Simulation summary

## AsSe2 [P2_1/c]
DD-r2SCANH with spin-orbit coupling results
excess of the least direct gap over the band gap by DD-r2SCANH: 0.10 eV

## Cs4ZnSe3 [P2_1/m]
DD-r2SCANH with spin-orbit coupling results
excess of the least direct gap over the band gap by DD-r2SCANH: 0.00 eV

## ScTaO4 [I4_1md]
DD-r2SCANH with spin-orbit coupling results
excess of the least direct gap over the band gap by DD-r2SCANH: 0.30 eV

## Ba3Lu3H2O6F [C2]
DD-r2SCANH with spin-orbit coupling results
excess of the least direct gap over the band gap by DD-r2SCANH: 0.17 eV

## chalcopyrite CdSiAs2 [I-42d]
DD-r2SCANH with spin-orbit coupling results
excess of the least direct gap over the band gap by DD-r2SCANH: 0.00 eV

## CdZnIn4Se4S4 [Pm]
DD-r2SCANH with spin-orbit coupling results
excess of the least direct gap over the band gap by DD-r2SCANH: 0.00 eV

## BaYCuSe3 [Pnma]
DD-r2SCANH with spin-orbit coupling results
excess of the least direct gap over the band gap by DD-r2SCANH: 0.00 eV

## ZnBe3Te4 [P-43m]
DD-r2SCANH with spin-orbit coupling results
excess of the least direct gap over the band gap by DD-r2SCANH: 0.00 eV

## geikielite (MgTiO3) [R-3]
DD-r2SCANH results
excess of the least direct gap over the band gap by DD-r2SCANH: 0.02 eV

## K2Zn3H8 [P21/c]
DD-r2SCANH with spin-orbit coupling results
excess of the least direct gap over the band gap by DD-r2SCANH: 0.00 eV

## MgNb2O6 [P-3]
DD-r2SCANH with spin-orbit coupling results
excess of the least direct gap over the band gap by DD-r2SCANH: 0.18 eV

## ZrTaRu2SbTe [P-4m2]
DD-r2SCANH with spin-orbit coupling results
excess of the least direct gap over the band gap by DD-r2SCANH: 0.83 eV